DFT results

Compound & Symmetry & Case & Method & Remark & Result \\
\hline
alpha-VIr & Cmmm & - & r2SCAN & the magnetic order is undecided & max. atomic moment 0.28 μB; μ0M 0.00 T; abs(P(EF)) 0.00 %; ferromagnetic stabilization energy relative to the lowest competing magnetic order -1 meV per magnetic atom \\
CaMg2P2 & P-3m1, trigonal & - & r2SCAN+rVV10 & - & cell volume per atom 21.3 Å^3/atom \\
Sr3(BO3)2 & R-3c & - & r2SCAN & - & O vacancy formation energy E_vac at the surface 6.41 eV \\
TiTa4Nb4 & I4/mmm & - & r2SCAN+rVV10 & - & shear modulus 46 GPa; modulus of elasticity in tension 126 GPa \\
La8OsV7O32 & P1, triclinic & - & HSE06 & the magnetic order is undecided & max. atomic moment 0.40 μB; μ0M 0.02 T \\
Sc2Ni3P4 & P-4m2, tetragonal & (112) surface, spin-paired calculation & r2SCAN & - & surface energy per unit area 1.40 J/m2 \\
CaBi16Ni7O48 & C2/m & - & r2SCAN+U & the magnetic order is undecided & net magnetic moment μ 0.03 μB per atom \\
Mn2Co3Al & Cmmm & - & r2SCAN & - & elongation of the equilibrium crystal habit 1.009; flatness of the equilibrium crystal habit 1.03; Wulff-shape surface energy Σγ_hkl A_hkl/ΣA_hkl 2.43 J/m2; energy of formation for a particle 5 nanometres in size -0.053 eV atom⁻¹; sphericity of the Wulff shape 0.96 \\